Calculated properties

crystal; symmetry; system; method; remark; result
ZrGeO4; I41/a; -; an optimally tuned hybrid (PBE-based, with a spin-orbit correction); -; calculated lowest direct band gap minus fundamental band gap from the optimally tuned hybrid 0.16 eV
orthorhombic Ni3Sc; Pmc2_1, #26; -; r2SCAN; -; "shear modulus G 66 GPa; Young's modulus 173 GPa"
trigonal Mg4Bi2O9; P-3c1, #165; -; r2SCAN; -; "surface energy weighted by Wulff facet area fractions 1.32 J/m²; proportion of the equilibrium particle surface occupied by the dominant facet type 50 %; Wulff shape flatness 1.03; elongation of the crystal's equilibrium form 1; sphericity (Wulff construction) 0.96; energy of formation of a 5 nm nanocrystal -1.917 eV per atom"
ReIr; P-6m2; -; r2SCAN; -; mean atomic volume 14.3 A^3/atom
orthorhombic Al3MgGeN5; Cmc2_1, #36; substitutional B impurity at the Ge site; the study of a defect (r2SCAN, against HSE06's band edges, with one trapped carrier's self-interaction removed); -; ΔH_f of the defect at E_F = E_VBM + E_g/2 in its most favorable growth limit 1.89 eV
tetragonal Bi2Nb4Ta9Ba; P4/nmm, #129; no spin; r2SCAN; -; E_form -0.06 eV per atom
hexagonal TiBaO3; -; Na interstitial defect; r2SCAN, against HSE06's band edges; -; "donor ionization energy 0.08 eV; ionisation energy of the defect's deepest level with respect to the closer band edge 0.08 eV"
rhombohedral GaCu3Mg2; R-3m, #166; (01-15) surface; r2SCAN; -; vacuum work function 4.09 eV
triclinic Tl31BiP16O56; P1, #1; -; r2SCAN; -; calculated band gap 1.22 eV
orthorhombic MgLi5SbSe2; Imm2, #44; -; r2SCAN+rVV10; -; mean atomic volume 20.2 A^3/atom
rhombohedral AlCaC; R-3m, #166; -; r2SCAN+rVV10; -; net magnetic moment μ 0.00 μB per atom
Pt2Hf7N6; P-3m1; -; r2SCAN; with spin-orbit coupling; E_hull (compound itself excluded from the hull) 131 meV/atom
cubic IrSe2; Pa-3, #205; (100) surface; r2SCAN; -; vacuum work function 4.96 eV
trigonal PbTlHf4B6; P3m1, #156; -; r2SCAN; -; E_form -0.78 eV per atom
LiRh3O6; Pnnm; -; r2SCAN; -; incompressibility 221 GPa
cubic SnTiF6; P2_13, #198; -; r2SCAN; -; "ρ_calc 3.60 g cm⁻³; energy of cohesion 4.84 eV per atom"
Ga2Ti2O7; C2/c; -; HSE06; -; "calculated E_g (direct) 5.25 eV; calculated band-gap energy (incl. SOC) 5.04 eV"
orthorhombic SnC2N4; Pbcn, #60; (011) surface; r2SCAN+rVV10; -; surface energy per unit area 0.72 J/m²
hexagonal Co11Dy3B4; P6/mmm, #191; (0001) surface; BEEF-vdW, on RPBE's structures; -; N adsorption energy (BEEF-vdW) -1.11 eV
tetragonal ordered In0.5Al0.5As; P-4m2, #115; -; r2SCAN; -; "shear modulus G 36 GPa; Young's modulus 91 GPa"
triclinic InBe8Zn3Te12; P1, #1; -; HSE06; -; mean atomic volume 24.9 A^3/atom
LiMgMnIn14As16; C2; (011) surface; r2SCAN; -; non-dissociative H2O adsorption energy with the r2SCAN functional -1.01 eV
monoclinic ordered TiRu2Sn0.4Si0.6; C2/m, #12; (100) surface; r2SCAN+rVV10; -; surface energy per unit area 3.03 J/m²
rhombohedral Re5ZrSc2; R-3m, #166; -; r2SCAN; -; incompressibility 226 GPa
Sb2O3; P21/c; interstitial Ni; the study of a defect (r2SCAN, against HSE06's band edges); -; "ΔH_f of the defect at E_F = E_VBM + E_g/2 in its most favorable growth limit 1.68 eV; formation energy of interstitial Ni at mid-gap, referenced to elemental Ni 1.32 eV"
cubic ZnCu2Lu3N; Fd-3m, #227; -; r2SCAN; -; net magnetic moment μ 0.00 μB per atom
rhombohedral TiPdO3; R-3, #148; -; r2SCAN+U; -; "shear modulus G 67 GPa; Young's modulus 180 GPa"
Ni8Si; I4/mmm; -; r2SCAN, from the Fermi surface; -; mean plasma energy ħω_p 5.43 eV
tetragonal ordered Mg0.25Hg0.25Cd0.25Zn0.25Te; I-4, #82; -; HSE06+D3; -; calculated band gap 1.89 eV
TiMnAl; P3m1; -; r2SCAN; -; E_form -0.32 eV per atom
τ1-Al3Fe3Si2; -; -; r2SCAN; -; "largest atom-resolved magnetic moment 1.33 μB; J_s 0.00 T; Fermi-level spin polarization magnitude 0.00 %; energy of the lowest non-ferromagnetic order relative to the ferromagnetic state -12 meV per magnetic atom"
monoclinic BeMg15O16; Cm, #8; (10-1) surface; r2SCAN; -; surface energy per unit area 1.11 J/m²